First-principles data

Formula  Space group  System  observed  Functional  Remark  Result
Al2O3  Pbca  -  Al2O3 (α, R-3c): band gap = 8.8 eV (300 K)  GW (G₀W₀@PBE)  -  calculated smallest direct gap 8.192 eV
tetragonal CdInN  No. 129  -  -  r2SCAN+rVV10  -  density of states within about 0.2 eV of the Fermi level 0.129 states/eV per atom
hexagonal YbPdAs  No. 189  at p = 2 GPa  -  r2SCAN  doubtful: the pseudopotential, basis or grid may have caused an error  density of states within about 0.2 eV of the Fermi level 0.478 states/eV per atom
orthorhombic Ca₂TaO₃  No. 71  at p = 16 GPa  -  AM05  -  density of states within about 0.2 eV of the Fermi level 0.334 states/eV per atom
orthorhombic Nb₄Mo₃Ru  No. 47  -  -  PET-OMat-S (machine-learned potential)  without LO-TO splitting  highest zone-center phonon frequency 249 cm⁻¹
monoclinic MnRh₂Pt₆  No. 12  constrained to the MnRh₂Ni₆ lattice  -  HISS  -  density of states within about 0.2 eV of the Fermi level 0.478 states/eV per atom; spin polarisation near the Fermi level 16.43 %; largest spin moment on one atom 3.940 μB
monoclinic K₂H₂Te  No. 15  -  -  PBEsol  -  formation energy -0.6 eV per atom
cubic Ta₇Co  No. 200  (001) biaxial strain, ε = +0.75%  -  EAM (force field)  -  volume 18 Å³ per atom
Al4B3P3As4  R3m  -  -  HSE06  -  calculated smallest direct gap 1.328 eV
Nb2TaVGe4Sb4  I4mm  -  -  LAK  -  density of states within about 0.4 eV of the Fermi level 0.242 states/eV per atom
tetragonal Gd₄BiSbC₄  No. 123  -  -  MACE-MPA-0 (machine-learned potential)  -  lowest optical phonon at the zone centre (negative if imaginary) -329.4 cm⁻¹
cubic NaAu₃HfTe₄  No. 215  (001) biaxial strain, ε = +1.2%  -  HSE06  -  volume 32 Å³ per atom
trigonal Hf₆PtSn  No. 147  -  -  r2SCAN  -  formation energy -0.4 eV per atom
orthorhombic BaRu₂Ga₅  No. 71  -  -  r2SCAN  -  mean distance to the nearest neighbour 2.571 Å; lattice constant a 4.297 Å; lattice constant b 7.121 Å; lattice constant c 10.97 Å; mean distance from the Ru site to its 7 nearest neighbours 2.505 Å
Cd2GeSiN4  I-42m  on the lattice of Zn2GeSiN4  -  HSE06  -  calculated band gap 2.7 eV
orthorhombic CrFeIr₂  No. 47  (001) biaxial strain, ε = +1%  -  PBEsol+DMFT  -  largest lasting moment of a d shell in the paramagnet 1.469 μB; largest instantaneous moment of a d shell 2.252 μB; mass enhancement of the quasiparticles 2.283
monoclinic C₂H₆Zn  No. 14  at p = 2 GPa  -  HSE06+D3  -  calculated band gap 5.4 eV
orthorhombic ordered Mo₀.₇₅W₀.₂₅Te₂  No. 44  -1.6% uniaxial strain parallel to [100]  -  LDA  -  volume 24 Å³ per atom
Pt3Ni5  I-4m2  -  -  MACE-MPA-0 (machine-learned potential)  -  volume 13 Å³ per atom
tetragonal Fe₂Ni₉As  No. 123  at p = 7.5 GPa  -  PBEsol  -  volume 10 Å³ per atom
cubic Ti₃Ru  No. 225  at p = 10 GPa  -  BEEF-vdW  -  net magnetic moment 0.4 μB per atom
orthorhombic Au₄SnGeSb₂  No. 65  -  -  HSE06  doubtful: it includes the strain energy of another functional's geometry  energy relative to the P2/m order -3.491 meV/atom
cubic BaPbGe₂O₆  No. 225  -  -  HSE06  -  calculated smallest direct gap 1.392 eV
rhombohedral Lu₆MoO₁₂  -  -  -  HSE12  -  calculated band gap 4.1 eV
MgCd2Hg2S5  C2/m  -  -  r2SCAN  -  density 6.650 g/cm³; mean distance to the nearest neighbour 2.678 Å; lattice constant a 12.73 Å; lattice constant b 3.825 Å; lattice constant c 9.458 Å; β of the conventional cell 118.5 °
monoclinic CuBS₂  No. 4  +0.75% uniaxial strain parallel to [001]  -  HSE06  doubtful  mean electron effective mass 1.00 electron masses
211 MAX phase Nb₂AlC  -  -  -  LDA  -  density of states within about 0.2 eV of the Fermi level 0.397 states/eV per atom
Rb3KCu2Sb2  Pm  -3.6% uniaxial strain along [100]  -  PBEsol  doubtful  hole mass (harmonic mean over directions) 1.714 m_e
monoclinic C₂P₂O₆S₂  No. 15  at p = 6 GPa  -  HSE12s  -  calculated band gap 2.7 eV
ZrRhGa  P63/mmc  -  -  r2SCAN  -  density 8.860 g/cm³; mean distance to the nearest neighbour 2.674 Å; lattice constant a 4.458 Å; lattice constant c 5.747 Å; shortest distance from Rh to another atom 2.574 Å
trigonal Ag₂Cr₂TiSe₆  No. 162  -  -  MACE-MPA-0 (machine-learned potential)  -  lowest optical phonon at the zone centre (negative if imaginary) 26.62 cm⁻¹
monoclinic Ca₂Si₃O₈  No. 12  (001) biaxial strain, ε = +1%  -  AM05  -  calculated band gap 4.4 eV